Crystal; Case; Method; Remark; Product-state bond length of the newly formed H–Ge bond [Å]
Ge(001)-(2×1), bare except at the reaction site; "reaction CH3* → CH2* + H* (decomposition of an adsorbed fragment; the group's H moves to a surface Ge atom that is three or more bonds from its site) at the two atoms of one dimer (Ge-CH3 and Ge-H), 2.56 nm² supercell"; r2SCAN+rVV10; other bonds change too; 1.55